Computed values

- vitreous Hf2Si2O5N2, reaction Hf-O + H2 → Hf-H + H-O of one molecule with one Hf-O bond, at one 2.33 Å bond picked as typical, with the attacked Hf bonded to 5 O and 2 N, and the leaving O to 1 Si and 2 Hf at angles of 87° and 108° to the bond, in the product: r2SCAN+rVV10 (remark: a learned potential made the glass; other bonds change too; the attacked bond doesn't fully break) Bader charge of the attacked Hf 2.50 e, Bader charge of the leaving O -1.45 e, Bader charge of the molecule's attacking H -0.52 e, Bader charge of the transferred H 0.66 e